Calculated properties

- In3GeTe4 (space group R-3m): r2SCAN+rVV10 bulk modulus B 49 GPa
- Mo3Re (space group Pm-3n): r2SCAN meta-GGA bulk modulus B 298 GPa
- TiMnPt2Si2 (space group Pmn21, orthorhombic): r2SCAN meta-GGA bulk modulus B 169 GPa
- LuMoC2 (space group P63/mmc, hexagonal): GGA-PBEsol bulk modulus B 246 GPa
- MgTiTaCuAl4 (space group Pmm2): r2SCAN meta-GGA bulk modulus B 117 GPa
- zinc-blende MgS: r2SCAN meta-GGA bulk modulus B 60 GPa; vs measured: MgS (Fm-3m): bulk modulus = 78.9 GPa
- NaMgAs (space group P4/nmm): r2SCAN+rVV10 bulk modulus B 38 GPa
- MgIn2Ga2O7 (space group P63mc, hexagonal): r2SCAN meta-GGA bulk modulus B 181 GPa
- ordered CsBr0.5Cl2.5 (space group P21/m, monoclinic): r2SCAN meta-GGA bulk modulus B 11 GPa
- LiTiCoSi (space group F-43m, cubic): r2SCAN meta-GGA bulk modulus B 163 GPa
- L21 Fe2VSi: r2SCAN meta-GGA bulk modulus B 209 GPa
- CdGeSb2Te4I2 (space group P-3m1, trigonal): r2SCAN meta-GGA bulk modulus B 18 GPa
- KPrSnSe3 (space group P3m1, trigonal): r2SCAN+rVV10 bulk modulus B 39 GPa
- Nb2N (space group I41/amd, tetragonal): GGA-PBEsol bulk modulus B 245 GPa
- PbPtSe3 (space group P21/m, monoclinic): r2SCAN+rVV10 bulk modulus B 44 GPa
- SrLu2O4 (space group Cmcm): r2SCAN meta-GGA bulk modulus B 139 GPa